DFT results

Crystal; Space group; Case; Method; Remark; Result
Mo2N; I41/amd; freestanding 1.19 nm thick membrane with (001) surface orientation, made, number of atomic layers N = 18; RPBE on rescaled r2SCAN geometries; not checked against measurements; "excess energy over the bulk crystal (0 K) 0.182 eV/atom; excess energy per nominal surface area (0 K) 1.43 J/m²"
Pd2Al3; P-3m1; free-standing 0.63 nm diameter [0001] nanowire, 10 atoms per repeat, as Al6Pd4; PBEsol on rescaled r2SCAN geometries; not checked against measurements; "excess energy over the bulk crystal (0 K) 1.103 eV/atom; excess energy per nominal surface area (0 K) 1.75 J/m²"
Pt2Si; I4/mmm; freestanding 2.96 nm thick membrane with (101) surface orientation, made, 27 atomic layers thick, Pt surface and Si subsurface layers on each side, 0.82 Å apart before relaxation; PBEsol on rescaled r2SCAN geometries; not checked against measurements; "excess energy over the bulk crystal (0 K) 0.098 eV/atom; excess energy per nominal surface area (0 K) 1.52 J/m²"
Al3Hf; I4/mmm; freestanding 1.88 nm thick membrane with (112) surface orientation, made, Al3Ti-type (D0₂₂), slab of 8 atomic layers; PBEsol on rescaled r2SCAN geometries; not checked against measurements; "excess energy over the bulk crystal (0 K) 0.192 eV/atom; excess energy per nominal surface area (0 K) 1.70 J/m²"
TaSi2; P6222; free-standing 0.45 nm diameter [10-10] nanowire, 9 atoms per repeat, as Ta3Si6; RPBE on rescaled r2SCAN geometries; "not checked against measurements; partly reconstructed from the ideal cut"; "excess energy over the bulk crystal (0 K) 1.551 eV/atom; excess energy per nominal surface area (0 K) 1.89 J/m²"
VSi2; P6222; free-standing 0.97 nm diameter [2-1-10] nanowire, 27 atoms per repeat, as V9Si18; PBEsol on rescaled r2SCAN geometries; "not checked against measurements; partly reconstructed from the ideal cut"; "excess energy over the bulk crystal (0 K) 0.790 eV/atom; excess energy per nominal surface area (0 K) 2.47 J/m²"
TaN; Fm-3m; free-standing 0.64 nm thick (111) film, 5 atomic layers, both faces Ta-terminated; r²SCAN; not checked against measurements; "excess energy over the bulk crystal (0 K, surplus atoms referred to Ta metal) 0.510 eV/atom; excess energy per nominal surface area (0 K, surplus atoms referred to Ta metal) 2.43 J/m²"
HfN; Fm-3m; freestanding 1.12 nm thick membrane with (110) surface orientation, made, number of atomic layers N = 7; RPBE on rescaled r2SCAN geometries; not checked against measurements; "excess energy over the bulk crystal (0 K) 0.309 eV/atom; excess energy per nominal surface area (0 K) 2.36 J/m²"
HfSi2; Cmcm; free-standing 0.58 nm diameter [001] nanowire, 6 atoms per repeat, as Hf2Si4; RPBE on rescaled r2SCAN geometries; not checked against measurements; "excess energy over the bulk crystal (0 K) 1.029 eV/atom; excess energy per nominal surface area (0 K) 1.46 J/m²"
NTa2; P-3m1; freestanding 1.96 nm thick membrane with (0001) surface orientation, made, 12 atomic layers thick, Ta surface and N subsurface layers on each side, 1.26 Å apart before relaxation; r²SCAN; not checked against measurements; "excess energy over the bulk crystal (0 K) 0.265 eV/atom; excess energy per nominal surface area (0 K) 3.11 J/m²"
Co; Fm-3m; freestanding 1.1 nm thick membrane with (110) surface orientation, made, number of atomic layers N = 9; RPBE on rescaled PBEsol geometries; not checked against measurements; "excess energy over the bulk crystal (0 K) 0.268 eV/atom; excess energy per nominal surface area (0 K) 2.17 J/m²"
Si2Ti; Cmcm; free-standing [100] nanowire (d = 0.45 nm), 4 atoms/cell, cell formula TiSi3; r²SCAN; "not checked against measurements; partly reconstructed from the ideal cut; magnetic here, unlike the bulk, perhaps spuriously"; "excess energy over the bulk crystal (0 K, surplus atoms referred to diamond Si) 1.655 eV/atom; excess energy per nominal surface area (0 K, surplus atoms referred to diamond Si) 2.11 J/m²"